Task: estimate the r2SCAN meta-GGA result for Cr in solid solution in HfB<sub>2</sub> [P6/mmm, #191] (rich limits from the elemental reference phases or the onset of spontaneous vacancy formation, neglecting secondary compound phases) (remark: this method missed its lab check; may not be converged with the cell's size; this route is in doubt).
Answer: equilibrium activation energy of diffusion by Hf vacancies, from its most stable site (Hf-rich) 10.12 eV and equilibrium activation energy of diffusion by Hf vacancies, from its most stable site (B-rich) 6.91 eV